Sb substituting for Se in Cu₃AsSe₄ (P-43m) (substituted fraction x = 1/16) was studied in optPBE-vdW, where its density of states within about 0.4 eV of the Fermi level equals 0.480 states/eV per atom. A neutral Au vacancy defect (next to 3 Au, 4 Ca, 3 In and 1 Pd) in In₂Au₃PdCa₂ (P3m1) (simulation box of 32 atoms) was studied in rMS-RPBEl, where its density of states within about 0.4 eV of the Fermi level equals 0.437 states/eV per atom. AlPt₂ScCa (I-4m2) was studied in SOGGA, where its density of states within about 0.4 eV of the Fermi level equals 0.556 states/eV per atom. Neutral Co on the In site (next to 1 Co, 4 Hf, 5 In and 2 Zr) in In₅Co₂Zr₂Hf₂ (P2/m) (simulation box of 33 atoms) was studied in DFT (PBEsol), where its density of states within about 0.4 eV of the Fermi level equals 0.618 states/eV per atom, its net spin moment of the cell equals 0.000 μB and its largest spin moment on one atom equals 0.000 μB. Hf2Pt2Se5Te3 (Pm) was studied in DFT (LDA), where its density of states within about 0.4 eV of the Fermi level equals 0.262 states/eV per atom. Within DFT (PBEsol), Au₃Mg₅ (P6₃/mcm) (remark: doubtful) is found to have a density of states within about 0.4 eV of the Fermi level of 0.327 states/eV per atom. Within HISS, In₃Sr₉O₂ (P-3m1) is found to have a density of states within about 0.4 eV of the Fermi level of 0.678 states/eV per atom. Neutral P on the As site in ZrHfAsP (P-3m1) (simulation box of 32 atoms) was studied in DFT (r2SCAN), where its density of states within about 0.4 eV of the Fermi level equals 0.271 states/eV per atom. Within DFT (r2SCAN), Fe2Ni5 (R-3m) is found to have a density of states within about 0.4 eV of the Fermi level of 0.968 states/eV per atom, a spin polarisation near the Fermi level of -71.02 % and a largest spin moment on one atom of 2.874 μB. Within TM, Ti₂ZrHfSi₈ (Pmm2) is found to have a density of states within about 0.4 eV of the Fermi level of 0.281 states/eV per atom. Fe substituting for Cu in NbIr2Cu (I4/mmm) (20% Fe) was studied in DFT (r2SCAN), where its density of states within about 0.4 eV of the Fermi level equals 0.573 states/eV per atom, its spin polarisation near the Fermi level equals -7.56 %, its net spin moment of the cell equals 3.377 μB and its largest spin moment on one atom equals 3.106 μB. Within PBEsol+SOC, Rh₃Ni₃MnTa (Amm2) is found to have a density of states within about 0.4 eV of the Fermi level of 1.016 states/eV per atom, a largest spin moment on one atom of 3.350 μB and a largest orbital moment on one atom, in size of 0.034 μB. Within r²SCAN-L, Ba3Ca (Fm-3m) is found to have a density of states within about 0.4 eV of the Fermi level of 1.535 states/eV per atom. Within rVV10, P substituting for S (site 3 of 4) in NbS2 (P-6m2) (1 in 24) is found to have a density of states within about 0.4 eV of the Fermi level of 0.729 states/eV per atom. B substituting for Al in NiAs-type AlAs (P63/mmc) (1 in 18) was studied in DFT (PBEsol), where its density of states within about 0.4 eV of the Fermi level equals 0.235 states/eV per atom. Cd substituting for Mg (next to 12 Cu and 4 Mg) in SrMg3Cu8 (P3m1) (1 in 9) was studied in hybrid DFT (HSE06), where its density of states within about 0.4 eV of the Fermi level equals 0.279 states/eV per atom. Sr substituting for Ba (next to 3 O) in Ba6IrO2 (C2/m) (1 in 18) was studied in rev-vdW-DF2, where its density of states within about 0.4 eV of the Fermi level equals 0.608 states/eV per atom. Within r²SCAN+SOC, Ni7GeSb2P2 (I4/mmm) is found to have a density of states within about 0.4 eV of the Fermi level of 0.422 states/eV per atom. Within BEEF-vdW, AlCuNi₂ (R-3m) is found to have a density of states within about 0.4 eV of the Fermi level of 1.070 states/eV per atom and a largest spin moment on one atom of 0.000 μB. Cd₂Al₁₀Ag₃Au₉Sr₆ (P1) (intermediate pair configuration) was studied in HISS, where its density of states within about 0.4 eV of the Fermi level equals 0.388 states/eV per atom. Within hybrid DFT (HSE06), Zr₅Te₆ (P-3m1) is found to have a density of states within about 0.4 eV of the Fermi level of 0.436 states/eV per atom. ZnAgAu₆Sr₂ (C2/m) was studied in TASK, where its density of states within about 0.4 eV of the Fermi level equals 0.317 states/eV per atom. Within DFT (r2SCAN), HfSc₂Ba₃O₉ (P-3m1) is found to have a density of states within about 0.4 eV of the Fermi level of 0.806 states/eV per atom. ordered W₀.₆₈₇₅Mo₀.₃₁₂₅ (Pm) was studied in DFT (r2SCAN), where its density of states within about 0.4 eV of the Fermi level equals 0.477 states/eV per atom.